DFT results

| formula | method | remark | result |
|---|---|---|---|
| tetragonal ZrO2 (101) on a rhombohedral GeSb2Te4 (0001) substrate | r2SCAN+rVV10 | - | ideal work of separation (W_sep) 0.37 J/m^2; minimum interfacial distance 2.97 Å; interfacial dipole shift 0.13 eV |
| Ba3Be gate electrode on a-Al2O3 | r²SCAN | a learned potential made the glass | work function of the separated electrode 2.291 eV |